[r²SCAN+rVV10] unsupported (110) slab of rutile SnO2 (space group P42/mnm) containing 6 cation layers, (2×1) slab cell, clean, 2 In-for-Sn substitution and 1 V_O per 43 Å² surface unit cell, dopants at the slab centre (remark: not checked against measurements): average effective coordination number of In = 5.0, average length of the bonds formed by indium = 2.082 Å, average atoms-in-molecules (AIM) charge on indium = 1.94 e, closest In···In contact distance = 3.55 Å, separation of the closest In–V_O pair = 2.14 Å, mean change in the vectors of bonds distant from the dopant sites = 0.05 Å